intermetallic Ti₅Co₆Ni (space group #71), +0.75% shear, axes [010] and [100]; EAM (force field) (remark: doubtful: it relaxed to a cell whose proportions differ from the given one's by over 8%); E_strained − E_unstrained 0.234 meV/atom; shear stress σs 0.725 GPa
intermetallic CoRh₃Cu₄Al₈ (space group #44), under biaxial strain of +0.75% in the (001) plane; PET-OMat-S (machine-learned potential); E_strained − E_unstrained 1.484 meV/atom; mean in-plane stress (negative in compression) 2.357 GPa
ScTe2 (space group Immm), +0.5% uniaxial strain along [010]; GGA-PBEsol (remark: doubtful); E_strained − E_unstrained 0.226 meV/atom
Hg₃S₂Se (space group #186), under biaxial strain of +3% in the (0001) plane; r²SCAN; E_strained − E_unstrained 12.96 meV/atom; mean in-plane stress (negative in compression) 2.524 GPa
IrPtAg2Al4 (space group P4mm), -1.5% uniaxial strain along [100]; MACE-MPA-0 (machine-learned potential); E_strained − E_unstrained 1.177 meV/atom; stress along the uniaxial loading direction (positive for tension) -1.752 GPa
BaZnO2 (space group P3121), -0.8% biaxial strain in the (10-10) plane; r²SCAN; E_strained − E_unstrained 1.030 meV/atom; mean in-plane stress (negative in compression) -1.019 GPa
SiO₂ (space group #19), (001) in-plane biaxial strain of +1%, no out-of-plane cell relaxation; Tersoff (force field); E_strained − E_unstrained 0.942 meV/atom; mean in-plane stress (negative in compression) 1.018 GPa
Cu₂GaAlS₄ (copper gallium aluminum sulfide) (space group #82), -3% [110] uniaxial strain; SevenNet-0+D3(BJ) (machine-learned potential); E_strained − E_unstrained 4.215 meV/atom; stress along the uniaxial loading direction (positive for tension) -2.477 GPa